Computed values

Formula, Case, Method, Remark, Result
Ge vacancy near the SiO2/Si0.75Ge0.25(001) interface (Si0.75Ge0.25 strained to Si), "2.1 Å from interface 1 on the Si0.75Ge0.25 side, at a site with 1 Ge and 3 Si nearest neighbours", DFT (r2SCAN), one site in one model; one charge is only metastable; the defect moves or rebonds away from this site; includes a wider rearrangement of the stack; the same calculation in HSE06 missed its lab check, defect transition level (+1/0) above EV of Si0.75Ge0.25 -0.37 eV
N on Si's site near the interface of HfO2/SiO2 on Si0.75Ge0.25(001) strained to Si, "2.7 Å into the Si0.75Ge0.25 from interface 1, the upper (001) face of Si0.75Ge0.25 against SiO2", HISS, one site in one model; one charge is only metastable; the same calculation in HSE06 missed its lab check, defect transition level (+1/0) above EV of Si0.75Ge0.25 -0.28 eV
Si vacancy near the pseudomorphic Si0.75Ge0.25/Si(001) interface, "d = 0.7 Å into Si from interface 1, 4 bonded Si neighbours", hybrid DFT (HSE06), one site in one model; a nearby site is lower; a lower state of another sort isn't counted; this method missed its lab check, "defect transition level (0/-1) above EV of Si0.75Ge0.25 0.47 eV; conduction band minimum of Si0.75Ge0.25 minus the (0/-1) charge transition level 0.45 eV; 0/-1 CTL with respect to the VBM of Si 0.73 eV; Ec − E(0/-1), Si 0.40 eV; defect transition level (-1/-2) above EV of Si0.75Ge0.25 0.53 eV; conduction band minimum of Si0.75Ge0.25 minus the (-1/-2) charge transition level 0.38 eV"